First-principles data

1. near-interface oxygen vacancy in a-Al2O3/a-SiO2, 2.6 Å from interface 1 in a-Al2O3, coordinated by 3 Al: HSE06 hybrid DFT (remark: one site in one model; shallow levels aren't counted; a nearby site is lower; a lower state of another sort isn't counted; a lower structure may be missing) stable charge with the Fermi level at the VBM of amorphous Al2O3 2 e, stable charge with the Fermi level at the CBM of amorphous Al2O3 0.00 e